## FeCl2 (#12), under uniaxial strain of +1.5% in the [010] direction, other dimensions fixed
rev-vdW-DF2 results
remark: not the ground state
mean nearest-neighbour distance: 2.458 angstrom
shortest Cl–X distance (X in the first shell): 2.458 angstrom
maximum first-shell Cl–neighbour separation r_max: 2.462 angstrom

## Li2TaNbO6 (#146), (0001) plane strained biaxially by -1.5%, remaining dimensions unchanged
DFT-PBEsol results
mean nearest-neighbour distance: 1.932 angstrom
shortest Nb–X distance (X in the first shell): 1.886 angstrom
maximum first-shell Nb–neighbour separation r_max: 2.103 angstrom

## LaNbO4 (#88), sheared by +1.5% between the [110] and [001] axes
DFT-PBE results
mean nearest-neighbour distance: 1.980 angstrom
shortest Nb–X distance (X in the first shell): 1.874 angstrom
maximum first-shell Nb–neighbour separation r_max: 1.876 angstrom

## Mn2AsPS6, 2D sheet, biaxial in-plane strain ε = +3%
DFT (r2SCAN) results
mean nearest-neighbour distance: 2.265 angstrom
vertical distance between the top and bottom atoms: 3.002 angstrom
shortest Mn–X distance (X in the first shell): 2.430 angstrom
maximum first-shell Mn–neighbour separation r_max: 2.659 angstrom